We ran RPBE on r2SCAN+rVV10 geometries on a Pca2_1 Hf$_{0.5}$Zr$_{0.5}$O$_2$(111) ferroelectric capacitor with Rh(111) electrodes under short-circuit boundary conditions (6 cation planes thick, ordered alloy, fcc Rh strained to fit the film, abrupt single-domain model, polarization counted from cubic fluorite, with 1 O removed for each outermost cation at its top interface, polarized toward the top interface) (remark: not checked against measurements) and found that its out-of-plane electric field in the film (negative if it opposes the polarization) is -3.3 MV/cm.
When a shorted capacitor of polar (Pca21) Hf0.5Zr0.5O2 (001) between Mo(110) electrodes (8 cation planes thick, ordered alloy, bcc Mo strained to fit the film, abrupt single-domain model, polarization counted from cubic fluorite, with 1/2 O added and 1/2 H added for each outermost cation at its top interface, polarized toward the top interface) is calculated with LDA on r2SCAN+rVV10 geometries (remark: not checked against measurements), the out-of-plane electric field in the film (negative if it opposes the polarization) is -0.2 MV/cm.
When a wurtzite Al$_{0.67}$Sc$_{0.33}$N(0001) capacitor with short-circuited W(110) electrodes (8 cation planes thick, ordered alloy with zigzag chains of the rarer cation, bcc W strained to fit the film, abrupt single-domain model, with 1/3 N added for each outermost cation at its top interface, polarized away from the top interface) is calculated with LDA on r2SCAN+rVV10 geometries (remark: not checked against measurements), the out-of-plane electric field in the film (negative if it opposes the polarization) is 1.3 MV/cm.
We ran TASK on r2SCAN+rVV10 geometries on a shorted capacitor of polar (Pca21) Hf0.5Zr0.5O2 (001) between Ti(0001) electrodes (8 cation planes thick, ordered alloy, hcp Ti strained to fit the film, abrupt single-domain model, polarization counted from cubic fluorite) (remark: not checked against measurements; the film became distorted at an interface) and found that its out-of-plane electric field in the film (negative if it opposes the polarization) is -3.1 MV/cm.